{"compound": "Co3FeNi4 intermetallic", "space_group": "Cm", "method": "HISS", "magnetization M [μ_B/atom]": 1.52}
{"compound": "PtPd3Fe4 intermetallic", "space_group": "I4/mmm", "system": "spins ferromagnetic", "method": "AM05", "magnetization M [μ_B/atom]": 1.63}
{"compound": "MgTi3Fe4", "space_group": "R-3m", "method": "WC", "magnetization M [μ_B/atom]": 0.20}
{"compound": "Ba2MnP2O8", "space_group": "C2/m", "system": "+0.8% biaxial strain in the (001) plane", "method": "DFT-PBEsol", "magnetization M [μ_B/atom]": 0.38}
{"compound": "WCo4Au4 intermetallic", "space_group": "Cm", "method": "DFT-r2SCAN", "magnetization M [μ_B/atom]": 0.81}
{"compound": "MoPO4", "space_group": "Cmcm", "system": "at 15 GPa", "method": "revTPSS", "remark": "not the ground state", "magnetization M [μ_B/atom]": 0.50}
{"compound": "KVS2O8", "space_group": "C2/m", "method": "DFT-HSE06", "magnetization M [μ_B/atom]": 0.17}
{"compound": "CuMnO2 (copper manganese oxide)", "space_group": "P-1", "system": "+2% biaxial strain in the (001) plane", "method": "DFT-PBEsol", "magnetization M [μ_B/atom]": 0.00}
{"compound": "ZrMnIr intermetallic", "space_group": "Imma", "system": "+1.5% biaxial strain in the (001) plane", "method": "DFT (LDA)", "magnetization M [μ_B/atom]": 0.00}
{"compound": "Ti8CoPd3 intermetallic", "space_group": "P4/mmm", "method": "SCAN+rVV10", "magnetization M [μ_B/atom]": 0.06}
{"compound": "SmIr3B", "space_group": "Pm-3m", "system": "+1.5% biaxial strain in the (001) plane", "method": "TM", "magnetization M [μ_B/atom]": 1.00}
{"compound": "VTi2Si2C5", "space_group": "P3m1", "method": "AM05", "magnetization M [μ_B/atom]": 0.00}